First-principles data

* the gas-phase reaction WCl4 + H2 → WHCl3 + HCl: transition-state theory on PBE0-D3(BJ) (remark: not checked against measurements; oxidative addition wasn't searched) log10 of the effective first-order rate constant in s⁻¹ for 100 Pa of coreactant at 200 °C -7.0, log10 of the effective first-order rate constant in s⁻¹ for 100 Pa of coreactant at 300 °C -4.9, log10 of the effective first-order rate constant in s⁻¹ for 100 Pa of coreactant at 400 °C -3.4